formula, system, theory, remark, result
α-cristobalite SiO2(101) with a single-silanol density of 4.9 nm⁻², "band of the antisymmetric Ge-O stretch of OH bonded to Ge (one mode per cell) at the reacting site before the step Ge-O-H* + HfCl4 → Ge-O-HfCl3* + HCl (earlier: GeCl4 binds at O-H and loses Cl as HCl, then H2O replaces the grafted group's Cl with OH, releasing HCl (three times)), cell area 1.6 nm²", r2SCAN+rVV10, -, mean internuclear distance r of the bonds taking part in the stretch 1.749 angstrom; Cartesian spring constant between the bonded atoms along the internuclear axis 24.6 eV/Å²; fraction of the band's vibrational character from the assigned motion 74 %
amorphous InGaZnO4 with a surface OH density of 6.9 nm⁻², "band of the O-H stretch of hydrogen-bonded OH bonded to Ga (one mode per cell) at the reacting site after the step O-H* + O-AlMe2* → (O)2AlMe* + CH4 (earlier: AlMe3 monomer binds at O-H and loses Me as CH4), cell area 1.2 nm²", GGA-PBEsol, "one small patch, and a learned potential made the glass; another conformer than in r2SCAN+rVV10; the product may have lower forms", mean internuclear distance r of the bonds taking part in the stretch 0.987 angstrom
H:Si0.5Ge0.5(100)-2×1 with both atoms of every dimer singly H-terminated, "band of the C-C stretch of CH3 bonded to C (mixed with the N-C stretch of CH2 bonded to C and N; the lower in wavenumber of 2 such; 2 modes per cell) at the reacting site after the step Si-H* + Hf(NEtMe)4 → Si-Hf(NEtMe)3* + HNEtMe, cell area 1.2 nm²", r2SCAN+rVV10, one random arrangement of the alloy; the product may have lower forms, mean internuclear distance r of the bonds taking part in the stretch 1.526 angstrom; Cartesian spring constant between the bonded atoms along the internuclear axis 17.4 eV/Å²; fraction of the band's vibrational character from the assigned motion 32 %
"β-Si3N4(0001) (NH2: 6.0 nm⁻², NH: 6.0 nm⁻²)", "band of the C-C stretch of CH3 bonded to C (mixed with the antisymmetric Si-N stretch of NH bonded to two Si; the higher in wavenumber of 2 such; one mode per cell) at the reacting site after the step Ru(dmbd)(CO)3 → Ru(dmbd)(CO)2* + CO (dmbd = 2,3-dimethylbutadiene), cell area 1.5 nm²", rev-vdW-DF2, the product may have lower forms, mean internuclear distance r of the bonds taking part in the stretch 1.503 angstrom